| crystal | system | functional | remark | distance from the attacked Ge to the leaving Ge [Å] | distance from the attacked Ge to the molecule's O [Å] | distance from the molecule's O to the transferred H [Å] | distance from the leaving Ge to the transferred H [Å] |
|---|---|---|---|---|---|---|---|
| GeSe in the amorphous state | reaction Ge-Ge + CH3OH → Ge-OCH3 + H-Ge of one molecule with one Ge-Ge bond, at one 2.55 Å bond picked for a low transition state, with the attacked Ge bonded to 1 Se and 3 Ge, and the leaving Ge to 3 Se and 1 Ge at angles of 110°, 110° and 127° to the bond, in the product | r2SCAN+rVV10 | a learned potential made the glass; other bonds change too | 3.37 | 1.89 | 2.37 | 1.54 |